Calculations on NbRuCo2 [P4/mmm] with PBEsol yield an elastic Debye temperature of 519.7 K.
Calculations on AgAl [R-3m, No. 166] with PBEsol yield a density of 6.909 g/cm³, a mean distance to the nearest neighbour of 2.769 Å, a lattice constant a of 2.918 Å, a lattice constant c of 13.18 Å and a mean distance from the Ag site to its 12 nearest neighbours of 2.844 Å.